First-principles data

formula & space group & theory & result \\
\hline
sodium tetrachloromercurate(II) & Cmmm, No. 65 & PBEsol & formation energy from the elements -1.3 eV atom⁻¹ \\
RbOsF6 & R-3m & PBEsol+SOC & largest atomic spin magnetic moment 2.023 μ_B; maximum absolute m_orb over all atomic sites 0.146 μ_B \\